{"formula": "gas-phase reaction BCl3(AsH3) → BCl3 + AsH3", "xc": "PBE0-D3(BJ)", "B-As bond length to the leaving ligand in the reactant [Å]": 2.153, "Wiberg-Mayer bond order to the leaving group (total)": 0.74, "relaxed force constant of the bond that breaks [N/m]": 70, "Bader charge of the leaving ligand in the reactant [e]": 0.28, "De to unrelaxed fragments [kJ mol⁻¹]": 104}